First-principles data

1. zirconium (P63/mmc), growth-type intrinsic stacking fault (I1) on (0001), under 3% tensile strain along the plane's normal, counting the work against that constant stress: DFT-r2SCAN (remark: rough) normal displacement across the fault (positive for expansion) 0.04 Å
2. intrinsic SF on (111) in a disordered face-centred cubic Ir0.5Pt0.5 alloy, without segregation: DFT-r2SCAN (remark: rough) rigid-body expansion along the fault-plane normal 0.05 Å
3. indium(III) phosphide (F-43m), intrinsic-type stacking fault on the (111) plane: DFT-r2SCAN normal displacement across the fault (positive for expansion) 0.017 Å, −eΔφ across the fault, going toward the cation face (φ = electrostatic potential) 0.030 eV
4. GaP (F-43m), coherent twin boundary on (111), a rotation twin, with 10×10²⁰ free holes per cm³: DFT-r2SCAN normal displacement across the fault (positive for expansion) 0.02 Å
5. InAs (P63mc), inclusion of four cubically stacked layers on (0001), both faces together: DFT-r2SCAN normal displacement across the fault (positive for expansion) -0.047 Å, −eΔφ across the fault, going toward the cation face (φ = electrostatic potential) -0.044 eV
6. gallium(III) nitride (P63mc), I3 stacking fault, also called T2, on the (0001) plane: DFT-r2SCAN normal displacement across the fault (positive for expansion) 0.011 Å, −eΔφ across the fault, going toward the cation face (φ = electrostatic potential) -0.185 eV
7. elemental silicon (P63/mmc), I2 stacking fault on (0001): DFT-r2SCAN normal displacement across the fault (positive for expansion) -0.051 Å
8. hafnium metal (P63/mmc), I2 stacking fault on (0001), under 2% compressive biaxial strain in the plane: DFT-r2SCAN (remark: rough) normal displacement across the fault (positive for expansion) 0.09 Å
9. indium(III) antimonide (F-43m), (110) APB, after sliding sideways from the ideal structure, under 2% compressive biaxial strain in the plane: DFT-r2SCAN normal displacement across the fault (positive for expansion) 0.032 Å
10. osmium (P63/mmc), growth-type intrinsic stacking fault (I1) on (0001): DFT-r2SCAN (remark: rough) normal displacement across the fault (positive for expansion) 0.04 Å
11. I2 stacking fault on (0001) in a random wurtzite Ga0.917Sc0.083N alloy, without segregation: DFT-r2SCAN rigid-body expansion along the fault-plane normal 0.028 Å
12. wolfram (Im-3m), coherent twin boundary with (112) as the twin plane, under 2% tensile biaxial strain in the plane: DFT-r2SCAN (remark: rough) normal displacement across the fault (positive for expansion) 0.09 Å